Computed values

When the reaction Nb-O + HCl → Nb-Cl + H-O of one molecule with one Nb-O bond in Nb2O5 glass (reaction product at one 2.09 Å bond chosen for a low-energy saddle point, where the attacked Nb had 5 O neighbours and the leaving O had 2 Nb, its other bond lying at 127° to this one) is calculated with r²SCAN+rVV10 (remark: a learned potential made the glass; other bonds change too; the molecule falls apart with no barrier; the attacked bond doesn't fully break), the separation between the Nb under attack and the departing O is 2.32 angstrom, the distance between the attacked Nb and the Cl of the molecule is 2.60 angstrom, the distance between the attacking molecule's chlorine and the transferring hydrogen is 2.46 angstrom and the O(leaving)–H(transferred) distance is 0.97 angstrom.